We ran transition-state theory on optB88-vdW//r2SCAN+rVV10 on the reaction O-[C5H10F3Si]* + Hf(NMe2)4 → O-Hf(NMe2)3* + [C5H10F3Si]NMe2 (Hf(NMe2)4 = tetrakis(dimethylamido)hafnium) at a full inhibitor layer of (dimethylamino)dimethyl(3,3,3-trifluoropropyl)silane (bound by SiMe2(C2H4CF3)(NMe2) + H* → SiC5H10F3* + C2H7N; 1.7 per nm²) on amorphous HfO2 with 6.7 OH per nm² (1.19 nm² cell, gas at 10 Pa) (remark: not checked against measurements; an unconfirmed saddle; one patch of a glass that a learned potential made; other bonds change too; with estimated vibrations) and found that its log10 of the first-order rate constant for reaction of the adsorbed species, in s⁻¹, at 250 °C is -6.5.